Computed values

## second transition state in the aqueous cleavage of the Si-N bond of Si(NH2)2F-NHSiH3 (a cluster model of silicon nitride) by HF with H3O⁺, 3 further explicit waters, etchant at 1 mol/L, its parts already together, associative path; at this point: Si-O forms
B3LYP-D4/C-PCM results
Si–N distance to the leaving group: 1.704 angstrom
abs(ν_imag): 71 cm⁻¹
length of the forming Si–O bond: 2.846 angstrom
bond angle between the attacking and departing groups: 177 deg

## second intermediate in the aqueous cleavage of the Si-N bond of SiH(NH2)2-NHSiH3 (a cluster model of hydrogen-rich nitride or polysilazane) by H3PO4, 3 further explicit waters, etchant at 1 mol/L, associative path; at this point: adduct
B3LYP-D4/C-PCM results
Si–N distance to the leaving group: 1.720 angstrom
length of the new Si-O bond: 1.671 angstrom
∠(new ligand–central atom–leaving group): 123 deg

## TS1 for H2SO4-assisted Si–N hydrolysis of Si(NH2)3-NHSiH3 (Si3N4 cluster model) in water, 3 further explicit waters, etchant at 1 mol/L, its parts already together, associative path; at this point: Si-O forms
B3LYP-D4/C-PCM results
Si–N distance to the leaving group: 1.683 angstrom
abs(ν_imag): 45 cm⁻¹
length of the forming Si–O bond: 2.588 angstrom
bond angle between the attacking and departing groups: 80 deg

## third transition state in the aqueous cleavage of the Si-N bond of Si(NH2)3-NHSi(CH3)3 (a cluster model of SiCN) by acid hydrolysis with H3O⁺, 3 further explicit waters, etchant at 1 mol/L, associative path; at this point: 2 H transfers
B3LYP-D4/C-PCM results
Si–N distance to the leaving group: 1.733 angstrom
abs(ν_imag): 842 cm⁻¹

## second transition state in the aqueous cleavage of the Si-N bond of SiH-NH at a corner of the cage Si4(NH)6, whose other corners bear H (a cluster model of silicon nitride) by water, 3 further explicit waters, in pure water, associative path; at this point: Si-N breaks
B3LYP-D4/C-PCM results
Si–N distance to the leaving group: 2.059 angstrom
abs(ν_imag): 72 cm⁻¹

## the third intermediate in the aqueous cleavage of the Si-N bond of Si(SiH3)(NH2)2-NHSiH3 (a cluster model of silicon-rich nitride) by water, 3 further explicit waters, in pure water, associative path; at this point: adduct
B3LYP-D4/C-PCM results
Si–N distance to the leaving group: 2.107 angstrom
length of the new Si-O bond: 1.604 angstrom
∠(new ligand–central atom–leaving group): 89 deg

## first intermediate in silicon nitride etching by aqueous NH3, modeled as Si-N cleavage in the Si(NHSiH3)2F-NHSiH3 cluster, 3 further explicit waters, etchant at 1 mol/L, associative path; at this point: adduct
B3LYP-D4/C-PCM results
Si–N distance to the leaving group: 1.746 angstrom
length of the new Si-O bond: 1.792 angstrom
∠(new ligand–central atom–leaving group): 94 deg

## first TS of Si-N bond scission by the HF2⁻ ion in aqueous solution (Si(NH2)2F-NHSiH3 cluster model of silicon nitride), no further explicit waters, etchant at 1 mol/L, associative path; at this point: Si-F forms
B3LYP-D4/C-PCM results
Si–N distance to the leaving group: 1.722 angstrom
abs(ν_imag): 105 cm⁻¹
length of the forming Si–F bond: 2.472 angstrom
bond angle between the attacking and departing groups: 78 deg

## gas-phase ligand exchange SiCl4 + Al(N(CH3)2)3 → SiCl3N(CH3)2 + Al(N(CH3)2)2Cl
ωB97X-D3(BJ) results
interatomic distance R(Si-N) of the newly created bond in the first product: 1.68 angstrom
Mayer bond order between the newly bonded Si and N atoms in the first product: 1.27
Si Hirshfeld charge (first product): 0.38 e
new Al–Cl bond length in the second product: 2.10 angstrom
MBO of the newly formed Al–Cl bond in product 2: 1.13
Hirshfeld charge on Al in the second product: 0.57 e

## second transition state in the aqueous cleavage of the Si-N bond of Si(NHSiH3)(OSiH3)(OH)-NHSiH3 (a cluster model of silicon oxynitride) by water, 3 further explicit waters, in pure water, associative path; at this point: H transfer
B3LYP-D4/C-PCM results
Si–N distance to the leaving group: 1.808 angstrom
abs(ν_imag): 425 cm⁻¹

## third transition state in the aqueous cleavage of the Si-N bond of Si(OSiH3)3-NHSiH3 (a cluster model of silicon oxynitride) by OH⁻, 3 further explicit waters, etchant at 1 mol/L, associative path; at this point: Si-N breaks and H transfer
B3LYP-D4/C-PCM results
Si–N distance to the leaving group: 2.108 angstrom
abs(ν_imag): 548 cm⁻¹

## second intermediate minimum on the reaction path for Si–N bond rupture by H2O with H2SO4 assistance in the water-solvated SiN_x model cluster Si(NH2)3-N(SiH3)2, 3 further explicit waters, etchant at 1 mol/L, its parts already together, associative path; at this point: adduct
B3LYP-D4/C-PCM results
Si–N distance to the leaving group: 1.756 angstrom
length of the new Si-O bond: 1.669 angstrom
∠(new ligand–central atom–leaving group): 111 deg

## saddle point of the gas-phase HN(CH3)2 + c-(NHSiH2NHSiH2) → CH3N(CH3)SiH2NHSiH2NH2 reaction, singlet path; second reactant: a molecular model of a silazane ring of two Si; surface modeled: silicon nitride
ωB97X-D3(BJ) results
length of the forming Si–N bond: 1.86 angstrom
Mayer bond index for the forming Si-N bond: 0.74

## the third intermediate in the aqueous cleavage of the Si-N bond of Si(NH2)(OH)2-NHSiH3 (a cluster model of silicon nitride) by acid hydrolysis with H3O⁺, 3 further explicit waters, etchant at 1 mol/L, associative path; at this point: adduct
B3LYP-D4/C-PCM results
Si–N distance to the leaving group: 1.997 angstrom

## third transition state for Si–N bond cleavage by aqueous HF2⁻ in the silicon nitride cluster model Si(NH2)2(OH)-NHSiH3, 3 further explicit waters, etchant at 1 mol/L, associative path; at this point: H transfer
B3LYP-D4/C-PCM results
Si–N distance to the leaving group: 1.996 angstrom
abs(ν_imag): 827 cm⁻¹

## second intermediate minimum on the reaction path for Si–N bond rupture by H2O with H3PO4 assistance in the water-solvated SiN_x model cluster Si(NH2)3-NHSiF3, 3 further explicit waters, etchant at 1 mol/L, associative path; at this point: adduct
B3LYP-D4/C-PCM results
Si–N distance to the leaving group: 1.742 angstrom
length of the new Si-O bond: 1.824 angstrom
∠(new ligand–central atom–leaving group): 89 deg

## third transition state in the aqueous cleavage of the Si-N bond of Si(NH2)(OH)2-NHSiH3 (a cluster model of silicon nitride) by F⁻, 3 further explicit waters, etchant at 1 mol/L, associative path; at this point: H transfer
B3LYP-D4/C-PCM results
Si–N distance to the leaving group: 2.105 angstrom
abs(ν_imag): 824 cm⁻¹

## the sixth transition state in the aqueous cleavage of the Si-N bond of Si(NH2)2(OH)-N(SiH3)2 (a cluster model of silicon nitride) by HF, 3 further explicit waters, etchant at 1 mol/L, associative path; at this point: Si-N breaks
B3LYP-D4/C-PCM results
Si–N distance to the leaving group: 2.533 angstrom
abs(ν_imag): 92 cm⁻¹

## third transition state in the aqueous cleavage of the Si-N bond of Si(NHSiH3)(OSiH3)(OH)-NHSiH3 (a cluster model of silicon oxynitride) by HF2⁻, 3 further explicit waters, etchant at 1 mol/L, associative path; at this point: Si-N breaks
B3LYP-D4/C-PCM results
Si–N distance to the leaving group: 2.528 angstrom
abs(ν_imag): 131 cm⁻¹

## transition state of the gas-phase reaction Si(CH3)3(N(CH3)2) + Si(OCH3)(OSiH3)3 → Si(CH3)3(OCH3) + Si(OSiH3)3(N(CH3)2), singlet path; second reactant: a molecular model of a methoxy group; surface modeled: silica
ωB97X-D3(BJ) results
length of the forming Si–N bond: 1.83 angstrom
Mayer bond index for the forming Si-N bond: 0.81

## fifth intermediate in the aqueous cleavage of the Si-N bond of Si(NH2)3-NHSiH3 (a cluster model of silicon nitride) by water (helped by ethylenediamine), 3 further explicit waters, etchant at 1 mol/L, associative path; at this point: adduct
B3LYP-D4/C-PCM results
Si–N distance to the leaving group: 2.002 angstrom
length of the new Si-O bond: 1.614 angstrom
∠(new ligand–central atom–leaving group): 90 deg

## second transition state in the aqueous cleavage of the Si-N bond of Si(NH2)2-NH in the ring Si(NH2)2NH(SiH2NH) (a cluster model of silicon nitride) by F⁻, 3 further explicit waters, etchant at 1 mol/L, associative path; at this point: H transfer
B3LYP-D4/C-PCM results
Si–N distance to the leaving group: 2.012 angstrom
abs(ν_imag): 1034 cm⁻¹

## reactant complex of the gas-phase reaction Si(CH3)3(N(CH3)2) + Si(NH2)(OSiH3)3 → Si(CH3)3(NH2) + Si(OSiH3)3(N(CH3)2), singlet; second reactant: a molecular model of an amino group on oxide; surface modeled: silicon oxynitride
ωB97X-D3(BJ) results
Si-N distance (shorter bond that the reaction breaks): 1.69 Å
Si-N Mayer bond order (shorter bond that the reaction breaks): 1.36
Si-N distance (longer bond that the reaction breaks): 1.75 Å
Si-N Mayer bond order (longer bond that the reaction breaks): 0.97
Si–N distance for the shorter bond formed in the reaction: 3.95 angstrom
Si-N Mayer index, shorter of the reaction's new bonds: 0.00

## the first intermediate in the aqueous cleavage of the Si-N bond of Si(NH2)3-NHSiH3 (a cluster model of silicon nitride) by water, 3 further explicit waters, in pure water, associative path; at this point: adduct
B3LYP-D4/C-PCM results
Si–N distance to the leaving group: 1.746 angstrom
length of the new Si-O bond: 1.755 angstrom
∠(new ligand–central atom–leaving group): 95 deg

## second transition state in the aqueous cleavage of the Si-N bond of SiF3-NHSiH3 (a cluster model of silicon nitride) by F⁻ with NH4⁺, 3 further explicit waters, etchant at 1 mol/L, its parts already together, associative path; at this point: Si-O forms
B3LYP-D4/C-PCM results
Si–N distance to the leaving group: 1.747 angstrom
abs(ν_imag): 88 cm⁻¹
length of the forming Si–O bond: 2.518 angstrom
bond angle between the attacking and departing groups: 82 deg

## third intermediate in the aqueous cleavage of the Si-N bond of SiF3-NH2 (a cluster model of silicon nitride) by H3PO4, 3 further explicit waters, etchant at 1 mol/L, associative path; at this point: adduct
B3LYP-D4/C-PCM results
Si–N distance to the leaving group: 1.931 angstrom

## sixth intermediate in the aqueous cleavage of the Si-N bond of Si(CH3)(NH2)2-NHSiH3 (a cluster model of SiCN) by HF, 3 further explicit waters, etchant at 1 mol/L, associative path; at this point: adduct
B3LYP-D4/C-PCM results
Si–N distance to the leaving group: 2.063 angstrom

## second intermediate in the aqueous cleavage of the Si-N bond of Si(NH2)3-N(SiH3)2 (a cluster model of silicon nitride) by acid hydrolysis with H3O⁺, 3 further explicit waters, etchant at 1 mol/L, associative path; at this point: adduct
B3LYP-D4/C-PCM results
Si–N distance to the leaving group: 1.757 angstrom
length of the new Si-O bond: 1.648 angstrom
∠(new ligand–central atom–leaving group): 115 deg

## first transition state in the aqueous cleavage of the Si-N bond of SiF3-NH2 (a cluster model of silicon nitride) by acid hydrolysis with H3O⁺, 3 further explicit waters, etchant at 1 mol/L, associative path; at this point: Si-O forms and H transfer
B3LYP-D4/C-PCM results
Si–N distance to the leaving group: 1.673 angstrom
abs(ν_imag): 124 cm⁻¹
length of the forming Si–O bond: 2.201 angstrom
bond angle between the attacking and departing groups: 83 deg

## fourth transition state in the aqueous cleavage of the Si-N bond of SiF3-N(SiH3)2 (a cluster model of silicon nitride) by water (helped by H2SO4), 3 further explicit waters, etchant at 1 mol/L, its parts already together, associative path; at this point: Si-O breaks and 2 H transfers
B3LYP-D4/C-PCM results
Si–N distance to the leaving group: 1.874 angstrom
abs(ν_imag): 58 cm⁻¹

## sixth transition state in the aqueous cleavage of the Si-N bond of Si(NH2)F2-NHSiH3 (a cluster model of silicon nitride) by water, 3 further explicit waters, in pure water, associative path; at this point: Si-N breaks
B3LYP-D4/C-PCM results
Si–N distance to the leaving group: 2.771 angstrom
abs(ν_imag): 87 cm⁻¹

## the first transition state in the aqueous cleavage of the Si-N bond of Si(OH)3-NHSiH3 (a cluster model of silicon nitride) by NH2O⁻, 3 further explicit waters, etchant at 1 mol/L, associative path; at this point: Si-O forms
B3LYP-D4/C-PCM results
Si–N distance to the leaving group: 1.722 angstrom
abs(ν_imag): 147 cm⁻¹
length of the forming Si–O bond: 2.360 angstrom
bond angle between the attacking and departing groups: 82 deg